Computed values

Crystal; Case; Functional; Remark; Ionization energy [eV]
MoTe2; sheet, two layers, turned 180°, Te over Te; DFT-PBEsol; -; 4.88
CdInAlS4; sheet, two layers, parallel, S over S; RPBE+D3; doubtful; 4.97
Tl2O; sheet, two layers, parallel, Tl over O; HSE06@PBE; -; 5.26
Ga2TeSe; isolated sheet, two monolayers in the same orientation, tellurium above selenium; DFT (LDA); doubtful; 5.65
InSe; isolated sheet; optB86b-vdW; -; 6.15
In2TeSe; isolated sheet; optB88-vdW; doubtful; 5.04
MoS2; sheet, two layers, parallel, S over a hollow; DFT-HSE06; doubtful; 5.76
MoSTe; isolated sheet, two monolayers in the same orientation, sulfur above molybdenum; DFT-HSE06; doubtful; 3.61
In2S3; isolated sheet; r²SCAN+D3(BJ); -; 7.23
WSeTe; sheet, two layers, parallel, Te over Se; SCAN; doubtful; 5.46
WS2; isolated sheet, two monolayers stacked with a 180° twist, sulfur above tungsten; optB88-vdW; -; 5.53
SnSSe; isolated sheet; PBEsol+D3; doubtful; 6.26
InGaSSe; isolated sheet; r²SCAN+D3(BJ); doubtful; 6.07
SbNbC2; isolated sheet; DFT (LDA); doubtful; 6.09
GeSb2Te4; isolated sheet; HSEsol; doubtful; 4.77
CdCl2; sheet, two layers, parallel, Cl over Cd; DFT-HSE06; -; 8.94